Computed values

Within rigid-ion Morse (force field), ordered Zr0.25Ti0.75O2 in C222 is found to have a mean atomic volume of 12.1 Å3/atom. LuVS4 in I41/amd (-2% uniaxial strain along [110]) was studied in r²SCAN, where its mean atomic volume equals 23.1 Å3/atom.